Computed values

InGaZnO₄ in the amorphous state, O atom (bonded to 2 In, 1 Ga and 1 Zn; 3.73 Å from the defect) at interstitial H (charge -1; as H on metal; nearest metals Zn at 1.6 Å, Zn at 1.8 Å, In at 2.7 Å, In at 2.7 Å and Zn at 3.2 Å) | HSE06 on r²SCAN geometries (remark: such values missed their lab check; a learned potential made the glass; usually not the lowest form at this charge; includes a lasting rearrangement of the glass) | NQCC C_Q for ¹⁷O: 3.03 MHz
molybdenum disilicide, surface step with line direction [33̄1] on the (110) plane, C11b structure, unreconstructed, one layer high, from the vicinal (3 2 -3) surface with terraces 5.6 Å wide | r²SCAN+rVV10 on rescaled PBEsol geometries (remark: such dipoles came out smaller than the few measured ones) | step-edge dipole p_step per unit cell along the step (positive if the work function drops): -0.130 D
one iridium atom on free-standing graphene with a double vacancy whose 4 edge atoms are replaced by oxygen | RPBE on r²SCAN+rVV10 geometries (remark: not checked against measurements; a lower state that displaces an atom of the sheet isn't counted) | through-plane migration barrier across the sheet from the deepest site: 1.39 eV
gas-phase dissociative electron attachment e⁻ + Mo(PhEt)2 → Mo(PhEt)⁻ + PhEt, PhEt: ethylbenzene | PBE0-D3(BJ)//ωB97X-D3(BJ) (remark: not checked against measurements) | thermochemical threshold at 0 K: 3.09 eV
supported Pt_2 cluster on Ru(0001) with a quarter-monolayer (2×2) adlayer of hcp-site O, no reaction with the surface | GGA-PBEsol (remark: the same calculation in r2SCAN+rVV10 missed its lab check; rests on an intact structure that is metastable against reacting with the surface) | energy of the heaped or upright form less the flat-lying form: 2.38 eV
gas-phase dissociative ionization e⁻ + TiCpF2 → TiF2⁺ + Cp + 2 e⁻ | ωB97M-V//ωB97X-D3(BJ) (remark: not checked against measurements) | thermochemical threshold at 0 K: 11.96 eV
an adatom of Se on free-standing monolayer 2H-MoS2 | HSE (remark: not checked against measurements) | charge-neutral formation energy relative to the elemental solid of Se: 1.24 eV
molybdenum (Im3̄m), unsupported 2.9-nm-thick nanosheet with (110) faces, made, 13 atomic layers thick, top surface covered by an ordered nitrogen overlayer at 7.1 atoms nm⁻², T = 300 K, current ∥ [11̄1̄] | RPBE on rescaled r²SCAN geometries (remark: not checked against measurements) | ballistic conductance normalised to width: 36.7 G₀/nm | ballistic conductance per unit area: 0.974 ×10¹⁵ S/m² | area-normalized ballistic conductance relative to bulk: 0.798 | conductivity normalised by its bulk value at the same constant τ: 0.626 | ballistic conductance relative to the clean film along the same crystal direction: 0.774